Computed values

With a mean-field microkinetic model on rev-vdW-DF2 (worse than guessing on published processes), we obtain for thermal ALD of Rh on Rh(111) from Rh(cod)Cp, then chd (doses: 10 Pa for 2 s then 100 Pa for 10 s, with 5 s purges, chd: 1,3-cyclohexadiene, cod: 1,5-cyclooctadiene) (remark: this model missed its lab check; the model has no sink for the precursor's carbon, so any that stays limits growth; no growth of Rh, with solid C favoured; that may be false, as this functional puts deposition too far uphill) a net Rh growth per cycle at 100 °C of 0.00 atoms/nm², a net Rh growth per cycle at 200 °C of 0.00 atoms/nm², a net Rh growth per cycle at 300 °C of 0.00 atoms/nm² and a net Rh growth per cycle at 400 °C of 0.00 atoms/nm².